Formula; System; Functional; Remark; Result
reaction Rh(EtCp)(cod)* → Rh(cyclo[CH2CH2CHCHCH2CHCHCH])(EtCp)* + H* on Rh(211) precovered with 11.2 H per nm²; 1.78 nm² cell, cod: 1,5-cyclooctadiene; harmonic transition-state theory on rev-vdW-DF2; "this method missed its lab check on clean surfaces' barriers; an adsorbate's ring lies on the surface, and has nearly left its metal; the barrier may be too high, as the path starts above the reactants' lowest state; may be too fast, as any rise to the separated fragments isn't counted"; "log10 of the forward rate constant in s⁻¹ at 200 °C 4.2; log10 of the forward rate constant in s⁻¹ at 300 °C 5.7; log10 of the forward rate constant in s⁻¹ at 400 °C 6.8"
reaction Ir(CH2CHCHCH2)(Cp)* + O* → Ir(Cp)* + CH2CHCHCH2O* on Ir(211) precovered with 7.7 O per nm²; 1.82 nm² of surface per periodic cell; harmonic transition-state theory on RPBE//rev-vdW-DF2; "the barrier may be too high, as the path starts above the reactants' lowest state; the barrier may be too low, as DFT didn't follow the whole path; DFT didn't follow the whole path; may be too fast, as any rise to the separated fragments isn't counted"; "log10 of the forward rate coefficient in s⁻¹ per surface site at 200 °C, for unit coverages of the reactants -3.5; log10 of the forward rate coefficient in s⁻¹ per surface site at 300 °C, for unit coverages of the reactants -0.4; log10 of the forward rate coefficient in s⁻¹ per surface site at 400 °C, for unit coverages of the reactants 1.7"
the reaction C2* → 2 C* on Al-terminated D023-ZrAl3(110); -; harmonic transition-state theory on r2SCAN+rVV10//rev-vdW-DF2; the same calculation in rev-vdW-DF2 missed its lab check on barriers; "log10 of the forward rate constant in s⁻¹ at 200 °C -4.9; log10 of the forward rate constant in s⁻¹ at 300 °C -1.8; log10 of the forward rate constant in s⁻¹ at 400 °C 0.4; log10 of the backward rate constant in site⁻¹ s⁻¹ at 300 °C and unit coverages 0.1"
AlI3* → AlI2* + I* step on the (001) face of Al/Cu-terminated η2-CuAl, indexed with b < c < a; -; harmonic transition-state theory on RPBE//rev-vdW-DF2; -; "log10 of the forward rate constant in s⁻¹ at 200 °C 9.0; log10 of the forward rate constant in s⁻¹ at 300 °C 9.7; log10 of the forward rate constant in s⁻¹ at 400 °C 10.1; log10 of the backward rate constant in site⁻¹ s⁻¹ at 300 °C and unit coverages 9.4; reactive sticking coefficient at 300 °C (log10) 0.0"
adsorbed CH3OH splitting into adsorbed CH3 and OH on Mo(110) predosed with 2.3 (Cp) per nm²; 1.75 nm² of surface per periodic cell; harmonic transition-state theory on RPBE//rev-vdW-DF2; the reactant is unbound in this method, so this means little; "log10 of the forward rate constant in s⁻¹ at 200 °C 5.0; log10 of the forward rate constant in s⁻¹ at 300 °C 6.6; log10 of the forward rate constant in s⁻¹ at 400 °C 7.8"
surface reaction Ru(dmbd)(CO)3* -> Ru(CO)3* + dmbd* over the (0001) facet of Ru precovered with 3.8 CO per nm²; 1.59 nm² cell, dmbd: 2,3-dimethylbutadiene; harmonic transition-state theory on rev-vdW-DF2; "this method missed its lab check on clean surfaces' barriers; a ligand is bound by another atom than usual; an adsorbed state may be short-lived; the barrier may be far too high, as the top wasn't joined to the reactant; no saddle, as the path falls straight to the products; may be too fast, as any rise to the separated fragments isn't counted"; "log10 of the forward rate constant in s⁻¹ at 200 °C 6.7; log10 of the forward rate constant in s⁻¹ at 300 °C 7.9; log10 of the forward rate constant in s⁻¹ at 400 °C 8.8"
reaction Ti(N(CH3)2)2Cl2* → Ti(N(CH3)2)2Cl* + Cl* on Si-terminated C54-TiSi2(111) precovered with 13.9 H per nm²; 1.36 nm² of surface per periodic cell; harmonic transition-state theory on r2SCAN+rVV10//rev-vdW-DF2; "the same calculation in rev-vdW-DF2 missed its lab check on clean surfaces' barriers; the surface itself rearranges; may include a further rebuilding of the surface; may be too fast, as any rise to the separated fragments isn't counted"; "log10 of the forward rate constant in s⁻¹ at 200 °C 0.4; log10 of the forward rate constant in s⁻¹ at 300 °C 2.4; log10 of the forward rate constant in s⁻¹ at 400 °C 3.8"
H atom transfer from adsorbed C2H4 to the Al-terminated NiAl(100) surface, leaving CH2CH*; -; harmonic transition-state theory on RPBE//rev-vdW-DF2; -; "log10 of the forward rate constant in s⁻¹ at 200 °C -0.7; log10 of the forward rate constant in s⁻¹ at 300 °C 1.7; log10 of the forward rate constant in s⁻¹ at 400 °C 3.4; log10 of the backward rate constant in site⁻¹ s⁻¹ at 300 °C and unit coverages 2.8; reactive sticking coefficient at 300 °C (log10) -4.1"
formation of surface-bound Al(CH3)2 and acac fragments from Al(acac)(CH3)2 adsorbed on the Al/Ru-terminated (110) facet of RuAl; acac: acetylacetonate; harmonic transition-state theory on rev-vdW-DF2; this method missed its lab check on barriers; "log10 of the forward rate constant in s⁻¹ at 200 °C -0.8; log10 of the forward rate constant in s⁻¹ at 300 °C 1.7; log10 of the forward rate constant in s⁻¹ at 400 °C 3.5; log10 of the backward rate constant in site⁻¹ s⁻¹ at 300 °C and unit coverages 6.4; reactive sticking coefficient at 300 °C (log10) 0.0"
dissociation of adsorbed cyclopentadienylaluminium dichloride into adsorbed AlCl2 and adsorbed cyclopentadienyl on the (110) surface of Al/Ir-terminated IrAl; -; harmonic transition-state theory on RPBE//rev-vdW-DF2; an adsorbate's ring lies on the surface, and has nearly left its metal; "log10 of the forward rate constant in s⁻¹ at 200 °C 6.2; log10 of the forward rate constant in s⁻¹ at 300 °C 7.7; log10 of the forward rate constant in s⁻¹ at 400 °C 8.7"
reaction Cu(P(CH3)3)(Cp)* → Cu(P(CH3)3)* + (Cp)* on Al-terminated θ-CuAl2(001) precovered with 6.0 C2H5 per nm²; 1.83 nm² of surface per periodic cell; harmonic transition-state theory on RPBE//rev-vdW-DF2; "the surface itself rearranges; it may split as it lands; the saddle has no imaginary mode on a rigid slab; the layer rearranges into a higher form than its reference, and a lower one may exist; the search may have missed a lower arrangement of the layer; getting through the layer probably has a higher barrier; may be too fast, as any rise to the separated fragments isn't counted; the reactant is unbound in this method, so this means little"; "log10 of the forward rate constant in s⁻¹ at 200 °C -36.7; log10 of the forward rate constant in s⁻¹ at 300 °C -28.7; log10 of the forward rate constant in s⁻¹ at 400 °C -23.0"